Calculated properties

[rev-vdW-DF2] S8Sn3Zr (C2/m), nanosheet, 1L: formation energy = -0.70 eV atom⁻¹
[DFT-PBEsol] costibite CoSSb: formation energy = -0.46 eV atom⁻¹
[MACE-MPA-0 (machine-learned potential)] LaSiGeTaO8 (I-4m2): formation energy = -2.73 eV atom⁻¹
[DFT-PBEsol] GeInO7ScSi (P1): formation energy = -2.49 eV atom⁻¹
[PET-MAD-S 1.6 (machine-learned potential)] Al5AsIn2P6 (Cm): formation energy = -0.60 eV atom⁻¹
[DFT (LDA)] Se4Tl3V (I-43m) (remark: doubtful: it includes the strain energy of another functional's geometry): formation energy = -0.44 eV atom⁻¹
[AM05] cubic Laves phase Pt2Sr (remark: doubtful: it includes the strain energy of another functional's geometry): formation energy = -0.78 eV atom⁻¹
[SevenNet-0 (machine-learned potential)] Ba2CaPbTi4O12 (I4mm): formation energy = -2.93 eV atom⁻¹
[DFT-r2SCAN] galena (PbS) (Fm-3m) (remark: doubtful: it includes the strain energy of another functional's geometry): formation energy = -0.68 eV atom⁻¹; vs observed: formation enthalpy = -100.4 kJ/mol, or -0.5203 eV/atom (298 K)
[LAK] Mg5O6Zn (P31m) (remark: doubtful: it includes the strain energy of another functional's geometry): formation energy = -2.76 eV atom⁻¹
[PBE+D3(BJ)] BrI11Mg4Pb2 (Pm): formation energy = -1.23 eV atom⁻¹
[DFT-r2SCAN] NbSe2 (P63/mmc) (remark: doubtful: it includes the strain energy of another functional's geometry): formation energy = -0.97 eV atom⁻¹